DFT results

Q: What does r2SCAN meta-GGA give for Mn3Rh4Sb (I4/mmm, #139)?
A: The interband ε2 (0.5 eV) is 30, the interband ε2 (0.75 eV) is 40, the interband ε2 (1 eV) is 34, the interband ε2 (1.25 eV) is 28, the interband ε2 (1.5 eV) is 24 and the interband ε2 (2 eV) is 20.

Task: estimate the r2SCAN meta-GGA result for CaAcMg2 (Fm-3m, #225).
Answer: interband ε2 (3 eV) 9.0 and interband ε2 (5 eV) 2.7